Calculated properties

Task: estimate the PBEsol ΔSCF on r²SCAN+rVV10 geometries result for a surface Ni atom (bonded to 4 Si, and to C and Ga of the adsorbate; 0.4 Å above the adsorbate-free surface's top heavy atom) beside intact adsorbed GaEt3 on bare Pnma-NiSi(010) (shortest cell edge along b) (adsorbate coverage of 0.89 per nm²) (remark: its lab check passed, but had no case like this; the thin slab distorts; the surface is metastable, as it has a lower form; partly dissociated, with a bond stretched by over 18%; at best metastable, as a reacted form is lower).
Answer: Ni 2p3/2 binding energy shift relative to the substrate peak -0.51 eV